Calculated properties

[DFT-PBEsol] tetragonal ScZrBi (I4/mmm, No. 139), neutral v_Sc center, 30-atom supercell, elemental reference states: formation enthalpy = 1.75 eV